DFT results

Within PBEsol, the (100) face of orthorhombic Cu₂NiSn intermetallic in Pmn2₁ (6.4 Å thick layer) is found to have an average nearest-neighbor distance ⟨d_NN⟩ of 2.566 Å, a slab thickness between the outermost nuclei of 4.694 Å and a shortest interatomic distance of 2.528 Å.
Within PBE+D3(BJ), a two-dimensional crystal of monoclinic PdTa₂N₃Br₃ in Cm (layer count 1) is found to have an average nearest-neighbor distance ⟨d_NN⟩ of 2.141 Å, a thickness excluding van der Waals radii of 3.336 Å, a lattice constant a of 3.240 Å and a unit cell dimension b of 17.70 Å.
Within PBE, the (001) face of ferrite (elemental iron) (21.2 Å thick layer) is found to have an average nearest-neighbor distance ⟨d_NN⟩ of 2.448 Å, a slab thickness between the outermost nuclei of 19.86 Å and a shortest interatomic distance of 2.437 Å.
A two-dimensional crystal of rhombohedral ReAg₂Cl₆ (rhenium silver chloride) in R-3 (2 ML) was studied in rev-vdW-DF2, where its average nearest-neighbor distance ⟨d_NN⟩ equals 2.414 Å, its thickness excluding van der Waals radii equals 8.362 Å and its mean interlayer spacing ⟨d⟩ equals 5.469 Å.
Within PBEsol, the rhombohedral bismuth sesquioxide (0001) surface in R-3c (6.9 Å thick layer) is found to have an average nearest-neighbor distance ⟨d_NN⟩ of 2.176 Å, a slab thickness between the outermost nuclei of 5.981 Å and a shortest interatomic distance of 2.109 Å.
The (11-20) surface of AgAl in R-3m (7.4 Å film) was studied in PBE, where its average nearest-neighbor distance ⟨d_NN⟩ equals 2.755 Å, its slab thickness between the outermost nuclei equals 5.918 Å and its shortest interatomic distance equals 2.701 Å.
Within PBE, the (100) surface of Ti3Nb in I4/mmm (6.0 Å film) is found to have an average nearest-neighbor distance ⟨d_NN⟩ of 2.727 Å, a slab thickness between the outermost nuclei of 3.770 Å and a shortest interatomic distance of 2.710 Å.
Within PBEsol, the (010) face of orthorhombic WRuO₄ (tungsten ruthenium oxide) in Cmmm (10.3 Å thick layer) is found to have an average nearest-neighbor distance ⟨d_NN⟩ of 1.942 Å, a slab thickness between the outermost nuclei of 9.552 Å and a shortest interatomic distance of 1.923 Å.
Within PBE+D3(BJ), a two-dimensional crystal of monoclinic TiSn₂Se₆ (titanium tin selenide) in C2/m (layer count 1) is found to have an average nearest-neighbor distance ⟨d_NN⟩ of 2.635 Å, a thickness excluding van der Waals radii of 3.253 Å, a lattice constant a of 3.683 Å and a unit cell dimension b of 19.76 Å.
Within PBEsol, the rhombohedral elemental bismuth (0001) surface (15.5 Å thick layer) is found to have an average nearest-neighbor distance ⟨d_NN⟩ of 3.070 Å, a slab thickness between the outermost nuclei of 13.40 Å and a shortest interatomic distance of 3.069 Å.
Within PBE, the cubic dilithium oxide (111) surface in Fm-3m (16.0 Å thick layer) is found to have an average nearest-neighbor distance ⟨d_NN⟩ of 2.000 Å, a slab thickness between the outermost nuclei of 14.64 Å and a shortest interatomic distance of 1.989 Å.
Within PBE, a (100) thin film of Zr₂Zn intermetallic (approx. thickness 8 Å, Cu instead of the outermost Zn) is found to have an average nearest-neighbor distance ⟨d_NN⟩ of 2.865 Å, a thickness excluding van der Waals radii of 6.330 Å and a nearest-neighbor distance between a substituted site and the rest of the film of 2.795 Å.